formula & symmetry & case & functional & remark & result & experiment \\
\hline
TbCoGe$_{3}$ & Cmmm & - & r2SCAN & - & density ρ 8.08 g/cc; decomposition energy ΔE$_{d}$ (compound minus competing phases) -12 meV atom⁻¹; density of states at the Fermi energy 0.53 per eV per atom & - \\
Ba$_{2}$Pd$_{2}$Al & Fdd2 & (110)-oriented surface & r2SCAN & - & surface formation energy 0.63 J/m^2 & - \\
La$_{2}$C$_{2}$Te & Cmcm & - & HSE06 & - & calculated E$_{g}$ 0.00 eV & - \\
Mo Σ3(111) GB + B & - & - & VASP (PBEsol) & - & ideal work of separation 5.03 J/m^2; segregation energy E$_{seg}$ -2.72 eV per solute; embrittlement potency -0.891 eV per solute; segregation energy of the most weakly bound solute -2.72 eV & - \\
Pb$_{2}$CdO$_{2}$Cl$_{2}$ & C2/m & - & r²SCAN+rVV10 & - & density ρ 6.99 g/cc; decomposition energy ΔE$_{d}$ (compound minus competing phases) -33 meV atom⁻¹; cohesive energy of the solid 3.70 eV atom⁻¹ & - \\
(2/3 CN + 1/3 Sb)/3C-SiC(111) (Si face, ε = −0.5%) & - & - & our DFT code (LDA) & counted from the hydrogen-terminated face & induced surface stress -5.18 N/m & - \\
ThTeO$_{4}$ & Pca2$_{1}$ & (010)-oriented surface & HSE06, with the vacuum from r²SCAN+rVV10 & - & IP_HSE06 5.56 eV; E$_{vac}$ − E$_{C}$ (HSE06) 1.48 eV & - \\
PrNiHgH2 & P63/mmc & (10-11) surface, no spin & r2SCAN & - & surface formation energy 1.05 J/m^2 & - \\
Nd$_{2}$MgN$_{2}$Se & P6$_{3}$/mmc & - & r2SCAN & - & V/N 18.3 A^3/atom & - \\
Sr4N2ICl & R-3m & - & r²SCAN+rVV10 & - & enthalpy of formation -1.55 eV atom⁻¹ & - \\
ScNi$_{3}$ & P6$_{3}$/mmc & - & r2SCAN & - & density ρ 7.12 g/cc; decomposition energy ΔE$_{d}$ (compound minus competing phases) -5 meV atom⁻¹; cohesive energy of the solid 4.89 eV atom⁻¹; density of states at the Fermi energy 0.92 per eV per atom & - \\
Th$_{2}$S$_{3}$ & Pnma & - & PBE & - & density ρ 7.98 g/cc; decomposition energy ΔE$_{d}$ (compound minus competing phases) 1 meV atom⁻¹; cohesive energy of the solid 6.32 eV atom⁻¹; density of states at the Fermi energy 0.65 per eV per atom & density = 7.88 g/cm³ (theoretical density) \\
TlSn2As2 & R-3m & - & r²SCAN+rVV10 & - & V/N 26.6 A^3/atom & - \\
Na7Lu8PdS16 & Cm & - & r2SCAN & - & largest atom-resolved magnetic moment 0.56 Bohr magnetons; volume magnetization μ$_{0M}$ 0.00 T; energy advantage of parallel spin alignment over the best alternative arrangement -1 meV per magnetic atom & - \\
SrNi$_{2}$ & Fd$\bar{3}$m & (111)-oriented surface, alternate slab termination, spin-restricted & PBE & - & surface formation energy 0.76 J/m^2 & - \\
CuFeS2 & I-42d & - & r²SCAN+rVV10 & - & total magnetic moment per atom 0.00 Bohr magnetons per atom & - \\
NV⁻ in diamond with back Si, 0.5% ¹³C and 10% ²⁹Si & - & - & r²SCAN hyperfine tensors & - & number of nuclear memories per center 0.290 & - \\
Hf6Hg4C5 & R-3m & - & r2SCAN & - & density ρ 13.56 g/cc; decomposition energy ΔE$_{d}$ (compound minus competing phases) 16 meV atom⁻¹; cohesive energy of the solid 5.97 eV atom⁻¹; density of states at the Fermi energy 0.24 per eV per atom & - \\
LaBi$_{2}$SbO$_{6}$ & P2$_{1}$ & temperature: 2400 & PET-MAD, by classical dynamics at 300 K & - & linear thermal expansivity at 300 K by molecular dynamics using a universal machine-learned force field 25.5 ppm/K & - \\
WS$_{2}$ doped to 10^17 cm⁻³ with tantalum and grown at 900 °C with the anion chemical potential a fraction 0 of the way from the anion-poor to the anion-rich limit & - & - & our DFT code (r²SCAN) & - & log10 of the p-type carrier density in 1/cm³ 16.80; dopant chemical potential relative to saturation -1.49 eV & - \\
Rb$_{2}$PdS$_{2}$ & Immm & - & HSE06 & - & calculated E$_{g}$ (direct) 2.84 eV & - \\
Al-doped 4H-SiC (10^19.55 cm⁻³) grown at 1200 °C with an anion share of 1 & - & - & VASP (PBEsol with hybrid band edges) & - & log10 of the p-type carrier density in 1/cm³ 16.79; compensating charge density (log10 of the value in cm⁻³) 17.49; dopant chemical potential relative to saturation 0.514 eV & - \\
BiB$_{3}$O$_{6}$ & P$\bar{3}$ & without spin polarization & r2SCAN & - & enthalpy of formation -2.25 eV atom⁻¹ & - \\
MAX-phase Zr$_{2}$GaC & - & (11$\bar{2}$0)-oriented surface & r²SCAN+rVV10 & - & vacuum work function 3.03 eV & - \\